HSE06+D3 gives C3H5N9 [P-1] (-2% biaxial strain in the (001) plane) a calculated energy gap of 4.7 eV.